DFT results

| compound | case | theory | remark | s-orbital spin population in the atom's PAW sphere [electrons] | atomic p spin population (PAW sphere) [electrons] | spin-up minus spin-down d occupation in the atom's PAW sphere [electrons] |
|---|---|---|---|---|---|---|
| low-density a-InGaZnO4 (ρ = 5.24 g/cm³) | In atom (neighbours O at 2.05, 2.10, 2.11, 2.13 and 2.14 Å; nearest metal In at 3.19 Å; 3.24 Å from the defect) at interstitial H (charge 0; as H on metal; nearest metals Zn at 1.8 Å, Ga at 3.1 Å, Zn at 3.2 Å, In at 3.2 Å and In at 3.3 Å) | LAK on r²SCAN geometries | a learned potential made the glass; this form is never the stable one in HSE06 | -0.002 | -0.002 | 0.000 |